Computed values

Crystal  System  Method  Remark  ΔVL on adsorption with respect to the adsorbate-free substrate [eV]
amorphous SiO2 with a surface OH density of 4.1 nm⁻²  adsorbed product of the step O-H* + O-W(NtBu)2(NMe2)* → (O)2W(NtBu)2* + HNMe2 (earlier: W(NtBu)2(NMe2)2 binds at O-H and loses NMe2 as HNMe2), coverage 0.69 per nm²  r2SCAN on r2SCAN+rVV10 geometries  one small patch, and a learned potential made the glass; the surface is metastable, as it has a lower form; the product may have lower forms  -0.39